BEEF-vdW predicts that Ni substituting for Cr in Cu2Cr3TaS8 in R-3m (1 in 6) (remark: not the ground state; doubtful: it includes the strain energy of another functional's geometry) has a ΔE_sub of 1.72 eV.

mBEEF gives tungsten substituting for molybdenum in Mo6GaSi in No. 200 (1 in every 24 substituted) (remark: doubtful: it includes the strain energy of another functional's geometry) a ΔE_sub of 0.30 eV.

DFT-PBEsol gives gallium substituting for cadmium (site 2 of 2) in Cd2ZnSe3 in No. 156 (1 in every 8 substituted) a ΔE_sub of 0.70 eV.

OFR2 predicts that iodine substituting for tellurium in Sc4As3Te in No. 65 (1 in every 4 substituted) (remark: doubtful: it includes the strain energy of another functional's geometry) has a ΔE_sub of 0.80 eV.

DFT-PBEsol predicts that W substituting for Ti in Ti2Pt9In in P4/mmm (1 in 4) has a ΔE_sub of 2.87 eV.

DFT-PBEsol gives In substituting for Zn (7-fold site) in La2Zn6Ge3 in P-62m (1 in 18) a ΔE_sub of 0.54 eV.

DFT-PBEsol predicts that Ge substituting for C in CdC2O4 in P21/c (1 in 8) has a ΔE_sub of 0.88 eV.

DFT-r2SCAN gives Rh substituting for Ti in MoSi2-type Ti2Pd in I4/mmm (1 in 18) a ΔE_sub of -0.05 eV.